{"formula": "an As dangling bond (backed by one Al, one Ga and one In) near the interface of Al2O3 on As-terminated In0.5Ga0.5As(001)", "case": "1.0 Å into the In0.5Ga0.5As from interface 2, the lower As-terminated (001) face of In0.5Ga0.5As against Al2O3, total charge 0, reaction: As-H + NH3 → As-NH2 + H2", "xc": "r²SCAN", "remark": "one path at one site in one model; not checked against measurements", "IS energy vs. isolated neutral passivated site + NH₃(g) [eV]": 0.11, "energy of the activated complex (ref. charge-neutral passivated site alone and free NH₃) [eV]": 2.40, "relative energy of the final state (zero = neutral passivated site alone + NH₃ gas) [eV]": 1.49}